* α-Al2O3 (space group R-3c), C migration by the interstitial mechanism, path: the lowest for long-range travel, charge -2: PBEsol (remark: not checked against measurements) barrier height for migration 1.98 eV, migration volume (positive if pressure raises the barrier) 3.9 Å3, biaxial strain sensitivity of the activation energy for migration, (001) plane, tension positive 10 meV/%, lowest (signed) strain coefficient of the migration energy among orientations, under uniaxial tension along [100] -85 meV/%, largest (most positive) strain coefficient of the migration energy among orientations, under uniaxial tension along [100] 87 meV/%
* CaF2-type nickel disilicide, V_Si-mediated B_Si diffusion, path: the lowest for long-range travel: r2SCAN (remark: not checked against measurements) barrier height for migration 1.60 eV, migration volume (positive if pressure raises the barrier) -1.5 Å3, minimum ∂E_m/∂ε_biax over orientations, (001) plane, tensile strain positive 8 meV/%, dE_m/dε for in-plane biaxial strain, (001) plane (ε > 0 in tension, max. over orientations) 12 meV/%, lowest (signed) strain coefficient of the migration energy among orientations, under uniaxial tension along [100] 1 meV/%, largest (most positive) strain coefficient of the migration energy among orientations, under uniaxial tension along [100] 3 meV/%
* rhodium adatom on the (100) face of fcc rhodium, extended 175-site supercell, bulk-truncated surface: PBEsol (remark: the same calculation in r2SCAN missed its lab check) barrier height for migration 1.00 eV
* hexagonal La2O3 (space group P-3m1), Sn migration by the interstitial mechanism, path: the lowest for long-range travel within one plane, charge 0: PBEsol (remark: not checked against measurements) barrier height for migration 0.65 eV, migration volume (positive if pressure raises the barrier) 3.6 Å3, biaxial strain sensitivity of the activation energy for migration, (001) plane, tension positive 94 meV/%, lowest (signed) strain coefficient of the migration energy among orientations, under uniaxial tension along [100] -105 meV/%, largest (most positive) strain coefficient of the migration energy among orientations, under uniaxial tension along [100] 146 meV/%
* diamond cubic Si (space group Fd-3m), Pt migration by the interstitial mechanism, path: the lowest for long-range travel, charge 0: PBEsol (remark: an unconfirmed saddle) barrier height for migration 0.15 eV
* RuAl (space group Pm-3m), Pt migration by the vacancy mechanism, on Al's site, paired with a vacancy of Al: optB86b-vdW on r2SCAN geometries (remark: not checked against measurements; a lower, disordered structure isn't counted; a structure wasn't relaxed in its final electronic state; an upper bound; activation energies built on it missed their lab check) barrier to long-range 3D migration 3.44 eV, E_saddle,max (solute hops) − E_min (solute–vacancy pair) 1.45 eV
* zinc-blende gallium arsenide, V_Ga-mediated Si_Ga diffusion, path: the lowest for long-range travel, charge -2: HSE06 barrier height for migration 2.55 eV
* Ti5Si3 (space group P63/mcm), interstitial Si: r2SCAN (remark: this method missed its lab check on diffusion in compounds; a lower path may exist; uses lower magnetic states in which it wasn't relaxed) migration barrier perpendicular to the c axis 4.59 eV, sum of defect formation energy and basal-plane migration barrier, stoichiometric crystal at 300 °C 6.19 eV
* aluminum interstitial migrating along the Σ5 (210)[001] symmetric tilt boundary in a bicrystal of CsCl-type NiAl: r2SCAN (remark: not checked against measurements) ΔE_m ([001]) 0.92 eV
* cubic Al3Sc (scandium trialuminide) (space group Pm-3m, cubic), V_Sc defect: PBEsol (remark: the same calculation in r2SCAN missed its lab check on diffusion in compounds; a lower path may exist) barrier height for migration 3.52 eV, activation enthalpy of diffusion, ΔH_f + ΔH_m, at stoichiometry and 300 °C 4.82 eV
* m-hafnium oxide, interstitial tungsten (W_i) diffusion, path: the lowest for long-range travel along one line, charge +2: HSE06 (remark: a change of spin could lower the barrier; not checked against measurements) barrier height for migration 3.14 eV
* hexagonal TaN (tantalum nitride) (space group P-6m2, hexagonal), interstitial ruthenium (Ru_i) diffusion: PBEsol on r2SCAN geometries (remark: not checked against measurements) barrier to migration parallel to the (001) plane 2.02 eV, upper-bound activation energy for migration in three dimensions 3.47 eV, solution energy at the highest saddle point, relative to bulk Ru 13.43 eV
* TiN (space group Fm-3m), Au migration by the interstitial mechanism: PBEsol on r2SCAN geometries (remark: not checked against measurements) barrier to long-range 3D migration 1.64 eV, solution energy at the highest saddle point, relative to bulk Au 13.75 eV, energy of the true interstitial relative to the lowest-energy configuration, in which it occupies a host site 1.38 eV, direct interstitial hopping barrier (no intermediate substitutional configuration) 0.26 eV
* orthorhombic TiSi2 (titanium disilicide) (space group Fddd, orthorhombic), interstitial silver (Ag_i) diffusion, lattice parameters a < b < c: optB86b-vdW on r2SCAN geometries (remark: not checked against measurements) migration barrier E_m (∥ [110]) 0.50 eV, barrier to long-range 3D migration 0.64 eV, solution energy at the highest saddle point, relative to bulk Ag 4.59 eV
* wurtzite GaN (space group P63mc), Sc migration by the vacancy mechanism, path: the lowest for long-range travel within one plane, on Ga's site, paired with a vacancy of Ga, charge -3: HSE06 (remark: not checked against measurements) barrier height for migration 2.33 eV
* TaC (space group Fm-3m), Li migration by the vacancy mechanism, on Ta's site, paired with a vacancy of Ta: optB86b-vdW on r2SCAN geometries (remark: not checked against measurements; the lowest pair isn't fully relaxed; activation energies built on it missed their lab check) barrier to long-range 3D migration 4.74 eV, E_saddle,max (solute hops) − E_min (solute–vacancy pair) 2.05 eV
* Al (space group Fm-3m), Si migration by the vacancy mechanism, path: the lowest for long-range travel, on Al's site, paired with a vacancy of Al: RPBE barrier height for migration 0.53 eV
* hexagonal VN (vanadium nitride) (space group P-6m2, hexagonal), vanadium vacancy migration, diffusion of the material's own atoms: RPBE on r2SCAN geometries (remark: not checked against measurements; activation energies built on it missed their lab check) barrier to long-range 3D migration 2.52 eV
* diffusion of the interstitial C along the coincidence interface of Al3Sc(111) with Ti-terminated TiN(111), domain-matched at 1:4 surface unit cells, 0° twist, TiN carrying strains of -3.4% and -3.4%: PBEsol (remark: the same calculation in r2SCAN missed its lab check; an idealized interface) ΔE_m ([10-1]) 1.67 eV, ΔE_m ([-12-1]) 1.67 eV, excess migration barrier over bulk for the easiest direction -0.23 eV, migration barrier in the easiest direction minus the bulk's, plus the segregation energy -0.94 eV
* the Ru adatom on Al/Ru-terminated Os2Al3-type Ru2Al3(103), ideal cut, lowest-energy termination: PBEsol (remark: the same calculation in r2SCAN missed its lab check on pure metals' adatoms; uses lower magnetic states in which it wasn't relaxed) migration energy E_m for motion along [010] 1.36 eV, total activation energy of diffusion (E_form + E_mig) in the [010] direction, stoichiometric crystal at 300 °C 2.44 eV
* fcc iridium (space group Fm-3m, cubic), V_Ir-mediated Ru_Ir diffusion, path: the lowest for long-range travel: PBEsol barrier height for migration 2.95 eV
* V2AlC (space group P63/mmc), Si migration by the vacancy mechanism, on Al's site, paired with a vacancy of Al: PBEsol on r2SCAN geometries (remark: not checked against measurements; activation energies built on it missed their lab check) barrier to migration parallel to the (001) plane 0.85 eV, E_saddle,max (solute hops) − E_min (solute–vacancy pair) 0.69 eV
* diffusion of the Si self-interstitial along the (114)[1-10] symmetric tilt grain boundary in C11b WSi2: r2SCAN (remark: not checked against measurements; may depend on the cell's width) ΔE_m ([22-1]) 1.37 eV, excess migration barrier over bulk for the easiest direction -0.15 eV, migration barrier in the easiest direction minus the bulk's, plus the segregation energy -4.41 eV
* scandium vacancy on the Sc/Si-terminated (001) face of ScSi in the CrB structure, ideal truncation of the bulk crystal: PBEsol (remark: the same calculation in r2SCAN missed its lab check on pure metals' adatoms; a lower path may exist) migration energy E_m for motion along [100] 1.53 eV, total activation energy of diffusion (E_form + E_mig) in the [100] direction, stoichiometric crystal at 300 °C 2.72 eV, hopping barrier across [100] 2.81 eV, diffusion activation energy Q = E_f + E_m across [100], stoichiometric crystal at 300 °C 3.99 eV